Q: What does transition-state theory on PBEsol with r²SCAN+rVV10's prefactor give for a single Cu adatom on W(110) with Ru in a quarter of its top layer (remark: not checked against measurements; the added element's arrangement is assumed)?
A: The adatom hop rate per path along the easy diffusion direction at 25 °C is 720000 s⁻¹, the adatom hop rate per path along the easy diffusion direction at 100 °C is 1.3e+07 s⁻¹, the adatom hop rate per path along the easy diffusion direction at 250 °C is 3.7e+08 s⁻¹ and the adatom hop rate per path along the easy diffusion direction at 400 °C is 2.3e+09 s⁻¹.

Task: estimate the HSE06-D3(BJ)//r²SCAN+rVV10 with a ωB97M-V cluster correction result for the etch step (*Ge)Si(OH)3 + H2O(g) → *GeH + Si(OH)4(g) (H2O breaking the last Si-Ge back bond; once the site has reacted with 2 H2O) on Si0.5Ge0.5(100)-(2×1), with one H on each dimer atom (at the Si that starts bonded to O at 1.63, O at 1.64, O at 1.64 and Ge at 2.39 Å, whose 2.39 Å bond breaks, 1.22 nm² cell) (remark: r2SCAN+rVV10 missed its lab check on barriers; one random arrangement of the alloy).
Answer: forward barrier from the adsorbed state 1.19 eV and relative TS energy (separated reactants = 0) 0.77 eV

Q: What does LAK on r²SCAN geometries give for an O atom (bonded to 2 In and 1 Ga; 3.37 Å from the defect) at an O vacancy holding one H (charge -1; as H on metal; the missing O was bonded to 2 In and 1 Ga; nearest metals In at 1.4 Å, In at 1.9 Å, Ga at 2.2 Å, In at 3.4 Å and In at 3.4 Å) in amorphous indium gallium oxide with an atomic In:Ga ratio of 2:1 (remark: such values missed their lab check; a learned potential made the glass; metals trap two of the electrons, and in HSE06 such forms are almost never as stable as charge +1)?
A: The ¹⁷O quadrupolar coupling constant C_Q is 5.31 MHz.

Task: estimate the HISS result for interstitial hafnium (Hf_{i}) in monoclinic hafnium oxide (P21/c, #14) (net magnetization 0 μB (q = +2), 1 μB (q = +1)) (remark: a lower electronic state was found; the host also self-traps holes; such values missed their lab check).
Answer: luminescence band width at 0 K for capture of a hole by the defect with charge +1 0.46 eV

Task: estimate the ωB97X-D3(BJ) result for gaseous IrH(MeCp)(CH3).
Answer: total dipole moment 3.27 D

Q: What does RPBE//rev-vdW-DF2 give for rhodium aluminide (100) (Pm-3m, #221) (outer planes as cut: Al/Rh/Al/Rh at depths of 0.0/1.5/3.0/4.5 Å) (remark: not checked against measurements)?
A: The electron work function is 3.94 eV.

Q: What does transition-state theory on r²SCAN+rVV10 give for one He atom in amorphous SiO2 (at one cell's bottleneck, in a ring of 9 Si and 9 O atoms, centred 2.63 Å from the nearest atom of the undisturbed glass, closest contact He to O 2.66 Å) (remark: not checked against measurements; a learned potential made the glass; uncertain by an order of magnitude or more)?
A: The decadic logarithm of the gas permeability coefficient in mol·m⁻¹·s⁻¹·Pa⁻¹ for that cell at infinite dilution and 25 °C is -12.9, the decadic logarithm of the gas permeability coefficient in mol·m⁻¹·s⁻¹·Pa⁻¹ for that cell at infinite dilution and 200 °C is -12.7, the decadic logarithm of the gas permeability coefficient in mol·m⁻¹·s⁻¹·Pa⁻¹ for that cell at infinite dilution and 400 °C is -12.6 and the decadic logarithm of the gas permeability coefficient in mol·m⁻¹·s⁻¹·Pa⁻¹ for that cell at infinite dilution and 900 °C is -12.4.

Task: estimate the r²SCAN on r²SCAN+rVV10 geometries result for a C atom (bonded to H, 2 C and Co; one of 2 alike) of intact adsorbed CoCp(CO)2 on clean TiN(100) slab (areal coverage of 0.86 per square nanometer) (remark: partly dissociated, with a bond stretched by over 18%).
Answer: atoms-in-molecules (AIM) charge on C in the ground state -0.05 e, Q_Bader of C (final state, incl. core-hole charge) -1.20 e and Bader electron gain ΔN of the adsorbate in response to core ionization (overestimates the transferred charge) 0.70